DFT results

HSE06 run on CsAgPaTe4 in #11 finished: calculated band gap = 0.00 eV
HSE06 run on Na2CdTeS in #156 finished: calculated band gap = 2.27 eV
r2SCAN run on ScRuZn in #107 finished: calculated band gap = 0.00 eV
r2SCAN run on Y4NiIr3 in Pmmm finished: calculated band gap = 0.00 eV
HSE06 run on Ni2MnTe3 in P21/m finished: calculated band gap = 0.00 eV
HSE06 run on CsHfCl14 in #1 finished: calculated band gap = 1.43 eV
HSE06 run on Fe5Pd5Pt2 in #12 finished: calculated band gap = 0.00 eV
HSE06 run on Al2Se5 in #87 finished: calculated band gap = 2.36 eV
r2SCAN run on AgMgVO4 in #82 finished: calculated band gap = 2.84 eV
HSE06 run on C20H22N4O6S2 in #2 finished: calculated band gap = 3.12 eV
HSE06 run on In7IrVO8 in #216 finished: calculated band gap = 1.78 eV
HSE06 run on C2H2AgN3 in #2 finished: calculated band gap = 4.96 eV
HSE06 run on Fe3Co2Pt4 in #12 finished: calculated band gap = 0.00 eV
HSE06 run on Tl2NpBr8 in #12 finished: calculated band gap = 0.00 eV
HSE06 run on K2MnSnF6 in #148 finished: calculated band gap = 4.10 eV
HSE06 run on dimercury difluoride (HgF) in #139 finished: calculated band gap = 1.98 eV